1. monoclinic CoInO4 (P2_1/c): r2SCAN Co-site bond length averaged over the 6 nearest neighbours 1.852 Å